Calculated properties

PET-MAD-S 1.6 (machine-learned potential) predicts that Na₂BaBe₂F₈ in R3̄m has an elastic tensor component C44 of 11.28 GPa, a Poisson's ratio (Hill) of 0.351, a polycrystalline P-wave velocity of 4.457 km s⁻¹, a transverse elastic wave velocity in the polycrystal of 2.134 km s⁻¹ and a θ_D^el of 310.1 K.

GGA-PBEsol gives Ti₂Al₃Co₃ in R3̄m (keeping the Ti₂Al₃Pt₃ lattice) an elastic tensor component C44 of 48.44 GPa, a Poisson's ratio (Hill) of 0.183, a polycrystalline P-wave velocity of 5.340 km s⁻¹, a transverse elastic wave velocity in the polycrystal of 3.326 km s⁻¹ and a θ_D^el of 442.1 K.

GGA-PBEsol predicts that Sc8Ge4TeSe3 in R-3m has an elastic tensor component C44 of 64.39 GPa, a Poisson's ratio (Hill) of 0.267, a polycrystalline P-wave velocity of 5.209 km s⁻¹, a transverse elastic wave velocity in the polycrystal of 2.936 km s⁻¹ and a θ_D^el of 354.2 K.

PET-OMat-S (machine-learned potential) gives Ti₄CrMoPt₂ in P4/mmm an elastic tensor component C44 of 56.63 GPa, a Poisson's ratio (Hill) of 0.350, a polycrystalline P-wave velocity of 5.025 km s⁻¹, a transverse elastic wave velocity in the polycrystal of 2.415 km s⁻¹ and a θ_D^el of 325.6 K.

SevenNet-0 (machine-learned potential) predicts that NaScBi₂O₆ in R3 has an elastic tensor component C44 of 39.33 GPa, a Poisson's ratio (Hill) of 0.306, a polycrystalline P-wave velocity of 4.516 km s⁻¹, a transverse elastic wave velocity in the polycrystal of 2.388 km s⁻¹ and a θ_D^el of 325.8 K.

SevenNet-l3i5 (machine-learned potential) gives CdZn₂Se₂Te in P3m1 an elastic tensor component C44 of 15.76 GPa, a Poisson's ratio (Hill) of 0.333, a polycrystalline P-wave velocity of 3.663 km s⁻¹, a transverse elastic wave velocity in the polycrystal of 1.832 km s⁻¹ and a θ_D^el of 202.4 K.

PET-OMat-S (machine-learned potential) gives Co₂Pt₄AuCu in P4mm an elastic tensor component C44 of 65.91 GPa, a Poisson's ratio (Hill) of 0.345, a polycrystalline P-wave velocity of 4.018 km s⁻¹, a transverse elastic wave velocity in the polycrystal of 1.955 km s⁻¹ and a θ_D^el of 268.9 K.

SevenNet-l3i5 (machine-learned potential) gives Cd₅MgS₃Se₃ in P3m1 an elastic tensor component C44 of 13.45 GPa, a Poisson's ratio (Hill) of 0.357, a polycrystalline P-wave velocity of 3.879 km s⁻¹, a transverse elastic wave velocity in the polycrystal of 1.828 km s⁻¹ and a θ_D^el of 202.8 K.

PET-OMat-S (machine-learned potential) predicts that Fe₅Ge in P3̄m1 has an elastic tensor component C44 of 57.63 GPa, a Poisson's ratio (Hill) of 0.296, a polycrystalline P-wave velocity of 5.213 km s⁻¹, a transverse elastic wave velocity in the polycrystal of 2.804 km s⁻¹ and a θ_D^el of 410.7 K.

PET-OMat-S (machine-learned potential) predicts that ZnY2Cu2 in P4/mbm has an elastic tensor component C44 of 26.16 GPa and a Poisson's ratio (Hill) of 0.368.

vdW-DF-cx predicts that Bi₂CF₂ in P3̄m1 has an elastic tensor component C44 of 42.93 GPa and a Poisson's ratio (Hill) of 0.312.

SevenNet-0 (machine-learned potential) gives Hg₅Se₄Te in R3m an elastic tensor component C44 of 7.60 GPa, a Poisson's ratio (Hill) of 0.401, a polycrystalline P-wave velocity of 2.607 km s⁻¹, a transverse elastic wave velocity in the polycrystal of 1.059 km s⁻¹ and a θ_D^el of 112.4 K.